## VPt12Al3 (space group P4/mmm)
DFT-r2SCAN results
bulk modulus B: 250 GPa

## Ba3AgGa intermetallic (space group C2/m, No. 12)
DFT-r2SCAN results
number of electrons in occupied 5p states per Ba atom: 6.0
centroid of the occupied Ba 5p PDOS (E_F = 0): -14.49 eV
number of electrons in occupied 4d states per Ag atom: 9.9
centroid of the occupied Ag 4d PDOS (E_F = 0): -4.86 eV
number of electrons in occupied 4s states per Ga atom: 1.4
centroid of the occupied Ga 4s PDOS (E_F = 0): -5.86 eV

## yttrium hafnium nitride YHf5N6 (space group C2/m, No. 12)
DFT-r2SCAN results
DOS at E_F: 0.28 per eV per atom

## thallium indium bromide Tl4InBr7 (space group C2/m, No. 12)
r2SCAN+rVV10 results
hole effective mass m_h* at 6° to the [10−1] axis: 0.63 m₀
hole effective mass m_h* at 17° to the [101] axis: 3.7 m₀
b-axis hole effective mass: 4.2 m₀

## actinium titanium tantalum oxide AcTiTaO6 (space group C2, No. 5)
DFT-HSE06 results
calculated bandgap: 5.19 eV

## NiPt3Al intermetallic (space group Cmcm, No. 63)
DFT-r2SCAN results
DOS at E_F: 0.56 per eV per atom

## B1 Li1 O3 Zn1 (space group P-1, No. 2)
DFT-r2SCAN results
ΔE(VB1–VB2): 0.09 eV

## Ta6Nb5Ir intermetallic (space group Immm, No. 71)
DFT-r2SCAN results
unscreened Drude plasma frequency ħω_p: 6.05 eV
lowest unscreened intraband plasma energy over electric-field directions: 5.45 eV
lowest bulk plasmon energy: 14.38 eV
−ε_1/ε_2 at 633 nm: 0.22
absorptance averaged over the solar spectrum in the opaque limit: 34 %
light transmittance τ_v of a 10 nm layer: 21 %

## Cu2AgSn4 intermetallic (space group R-3m, No. 166)
DFT-r2SCAN results
remark: metallic, and in good metals electrons carry most of the heat
Pugh ratio (K/G): 2.91
longitudinal sound velocity: 3.71 km s⁻¹
transverse speed of sound: 1.80 km s⁻¹
mean sound speed: 2.03 km s⁻¹
characteristic Debye temperature Θ: 217 K
κ_L,min: 0.53 W m⁻¹ K⁻¹

## mercury rhenium oxide Hg5Re2O10 (space group P21/c, No. 14)
r2SCAN+rVV10 results
elastic stiffness C46: 9.9 GPa

## Na3Gd(CO3)3 (space group Ama2)
DFT-r2SCAN results
valence-band effective DOS at room temperature: 8.5e+19 cm⁻³
energy separation to the next valence band of the same spin: 0.17 eV
energy spacing ΔE between the α- and β-spin valence-band tops: 0.12 eV

## Cl6 H1 Re1 (space group P-1, No. 2)
r2SCAN+rVV10 results
minimum H–Cl interatomic distance: 1.56 Å
minimum Re–Cl interatomic distance: 2.28 Å

## LiZrPt intermetallic (space group Cmcm, No. 63)
DFT-r2SCAN results
Fermi-level density of states g(E_F) in the presence of SOC: 0.55 per eV per atom
binding energy per atom relative to free atoms (SOC included): 4.91 eV/atom

## Ru2Zn3 intermetallic (space group P4132, No. 213)
DFT-r2SCAN results
magnitude of e²qQ/h at the Zn site: 19.7 MHz
Zn NQR frequency ν_NQR (highest line): 5.81 MHz

## cation-ordered wurtzite Zn3WN4
DFT-r2SCAN results
conduction-band effective mass: 1.20 m₀

## titanium nickel germanide TiNi12Ge3 (space group P4/mmm, No. 123)
DFT-r2SCAN results
Bader volume averaged over Ti sites: 8.7 Å3
Bader volume averaged over Ni sites: 11.0 Å3
Bader volume averaged over Ge sites: 12.4 Å3

## yttrium ruthenium palladium germanide YRuPdGe2 (space group I-4m2, No. 119)
DFT-r2SCAN results
Bader volume averaged over Y sites: 15.7 Å3
Bader volume averaged over Ru sites: 19.1 Å3
Bader volume averaged over Pd sites: 18.5 Å3
Bader volume averaged over Ge sites: 17.6 Å3

## Ba6 I3 Sb1 Te2 (space group C2/m, No. 12)
r2SCAN+rVV10 results
minimum Ba–Sb interatomic distance: 3.38 Å
minimum Ba–Te interatomic distance: 3.44 Å
minimum Ba–I interatomic distance: 3.58 Å

## nickel arsenide Ni2As3 (space group R-3c, No. 167)
DFT-r2SCAN results
volume: 15.7 Å^3/atom

## C3H5CdNO2S (space group P212121, No. 19)
DFT-HSE06 results
calculated direct band gap: 4.93 eV
calculated band gap including spin-orbit coupling: 4.52 eV

## HfMnGe (space group P-62m)
DFT-r2SCAN results
DOS at E_F: 0.39 per eV per atom

## Zr2W2C3 (space group C2/m)
DFT-r2SCAN results
elastic stiffness C44: 135 GPa
elastic stiffness C55: 100 GPa
elastic stiffness C66: 184 GPa
elastic stiffness C15: 39.8 GPa
elastic stiffness C25: -11.0 GPa
elastic stiffness C35: 67.1 GPa

## cobalt zirconium sulfide CoZr2S4 (space group Cm, No. 8)
DFT-r2SCAN results
minimum Co–S interatomic distance: 2.18 Å
minimum Zr–S interatomic distance: 2.54 Å

## HfCoNi2 intermetallic (space group P4/mmm, No. 123)
DFT-r2SCAN results
plasma frequency: 3.42 eV
square root of the mean-square Fermi velocity: 3.19 ×10⁵ m/s
ρ_0 × λ: 20.2 ×10⁻¹⁶ Ω m²
ω_p,min: 3.30 eV
largest principal plasma frequency: 3.64 eV
product of resistivity and electron mean free path along the most favourable axis: 14.9 ×10⁻¹⁶ Ω m²